Compound; Space group; System; Theory; Remark; Result
CV₂; -; slab model of the (110) surface, about 7 Å thick, with Mo for the outermost V; PBEsol; -; density of states N(E) averaged over approximately E_F ± 0.2 eV 0.992 states/eV per atom
monoclinic CdZnSSe; Pm, No. 6; neutral native Zn interstitial (Znᵢ), 32-atom cell; r²SCAN; -; maximum change in position of a host atom 0.302 Å
BaCaLa; P4/nmm; -; LDA; doubtful: it includes the strain energy of another functional's geometry; formation energy from the elements 0.11 eV/atom
rhombohedral ZnAlAsS(11-20) surface; R3m, No. 160; 9.8 Å film; PBEsol; -; electron affinity χ 4.09 eV
orthorhombic ZrO₂; Pca2₁, No. 29; Re-for-Zr substitution (Re_{Zr}), 1 in 8; PBEsol; -; total spin moment per cell 3 μB
trigonal VMo₃Ga₂C₂; P3m1, No. 156; neutral vacant Mo site (Va_{Mo}) (site 2 of 3), 32-atom cell, from the pure elements; PET-OMat-S (machine-learned potential); -; defect formation enthalpy ΔH_f 1.16 eV
tetragonal MoNi₂Zn(110) surface; P4/mmm, No. 123; 11.1 Å film; BEEF-vdW; doubtful: it includes the strain energy of another functional's geometry; surface energy γ 2.10 J m⁻²
orthorhombic RbAlS₂; Ama2, No. 40; -; HISS; -; "theoretical widest gap in the density of states around E_F 4.705 eV; theoretical E_LUMO − E_HOMO 4.705 eV"
orthorhombic Rb₄I₃BrF₄; Amm2, No. 38; -; PBEsol; -; "harmonic average of the effective mass of holes over crystal directions 1.246 mₑ; E_mix (ref. RbIF and RbBrF, both I4/mmm) -4.396 meV atom⁻¹"
NiWO4; P2/c; Pb substituting for Ni, 1 in 4; PBEsol+DMFT; not the ground state; "largest screened d-shell local moment in the paramagnetic phase 1.883 μB; largest instantaneous d-electron local moment 1.918 μB"
monoclinic MnPSe₄; C2/m, No. 12; -; rVV10; -; formation energy from the elements -0.21 eV/atom
orthorhombic Sr₂Au₃AgAl₄; C222, No. 21; Ga-for-Al substitution (Ga_{Al}) (site 3 of 3), 1 in 12; r²SCAN; -; density of states N(E) averaged over approximately E_F ± 0.4 eV 0.444 states/eV per atom
monoclinic Hg₃ZrS₂Cl₆; P2₁/c, No. 14; -; HSE06; doubtful; "theoretical widest gap in the density of states around E_F 3.952 eV; theoretical E_LUMO − E_HOMO 3.952 eV"
monoclinic Al₅InGa₂P₂As₆; Cm, No. 8; -; r²SCAN; -; effective mass of electrons 0.13 mₑ
rhombohedral SrMnF₆(11-20) surface; R-3m, No. 166; 7.1 Å film; r2SCAN+rVV10; -; theoretical E_g 3.42 eV
Sc2Pt2In; P4/mbm; neutral In-on-Sc antisite, 30-atom cell, from the pure elements; MACE-MPA-0 (machine-learned potential); -; defect formation enthalpy ΔH_f 1.58 eV
tetragonal NbRh₃In₂; P4/mmm, No. 123; -; LDA; -; density of states N(E) averaged over approximately E_F ± 0.4 eV 0.566 states/eV per atom
orthorhombic Sr₂CeO₄(100) surface; Pbam, No. 55; 15.2 Å film; HSE06; -; electron affinity χ 2.60 eV
SnSbAs2; R3m; Pb substituting for Sb, 1 in 7; optB86b-vdW; -; density of states N(E) averaged over approximately E_F ± 0.4 eV 0.407 states/eV per atom
orthorhombic SnGe₂(110) surface; Imma, No. 74; 11.9 Å film, hydrogen-capped; r²SCAN; -; ionisation energy 4.67 eV
triclinic Zn₆S₂TeSe₃; P1, No. 1; -; PBEsol; -; formation energy from the elements -0.66 eV/atom
SrAgCuGe2; I-4m2; -; OFR2; -; density of states N(E) averaged over approximately E_F ± 0.4 eV 0.333 states/eV per atom
cubic NaPbIrH₆; F-43m, No. 216; -; r²SCAN; -; theoretical minimum direct energy gap 2.331 eV
rhombohedral AuCoO₂(10-10) surface; R-3m, No. 166; 8.3 Å film; r2SCAN+rVV10; -; surface energy γ 2.23 J m⁻²